DFT (r2SCAN) run on In5Ge, (010) film, about 8 Å thick, with Ga for the outermost In finished: work function = 4.20 eV
HSE12 run on Nb8Sn (110) (I4/mmm, tetragonal), slab thickness = 13.9 Å finished: work function = 4.52 eV
DFT (PBEsol) run on Sc3SeS2 (001) (Immm, orthorhombic), slab thickness = 5.6 Å finished: work function = 2.88 eV
DFT (PBEsol) run on CoNiCu6 (11-20) (P3m1, trigonal), slab thickness = 3.7 Å finished: work function = 4.57 eV
hybrid DFT (HSE06) run on NbRu4CuAl4 (010) (Amm2, orthorhombic), slab thickness = 4.2 Å finished: work function = 4.61 eV
DFT (PBEsol) run on SrCu2As2 (100) (P4/nmm, tetragonal), slab thickness = 4.2 Å finished: work function = 3.84 eV
r2SCAN+D3(BJ) run on Sc3ZnN (10-10) (R-3c, rhombohedral), slab thickness = 5.3 Å finished: work function = 3.17 eV
hybrid DFT (HSE06) run on FePd2Ni5 (100) (I4/mmm, tetragonal), slab thickness = 5.5 Å finished: work function = 4.59 eV
r2SCAN+SOC run on CsCl-type LaTl (110), slab thickness = 5.5 Å finished: work function = 2.98 eV
vdW-DF2 run on HfNbWC3 (P3m1), (11-20) surface, 4.7 Å film finished: work function = 4.48 eV
r2SCAN+D3(BJ)-ATM run on V10Mo (100) (C2/m, monoclinic), slab thickness = 10.6 Å finished: work function = 3.64 eV
DFT (LDA) run on MgYAuAg, (110) film, t ≈ 7 Å, outermost Ag atoms replaced with In finished: work function = 3.71 eV